Crystal & Symmetry & Functional & Bulk modulus K [GPa] \\
\hline
Ca2Pd3AuGa4 & P-4m2 & r²SCAN & 89 \\
YTi$_6$Ge$_4$ & No. 166 & r²SCAN & 115 \\